DFT results

According to an independent-particle absorption spectrum (r²SCAN+rVV10, shifted to HSE06's gap), PdICl (space group P2<sub>1</sub>/c, no. 14) has an ε<sub>∞</sub> (IPA) of 9.61, a difference in optical absorption threshold between polarizations of 0.03 eV and a computed offset of the absorption edge above E<sub>g</sub> of 0.03 eV.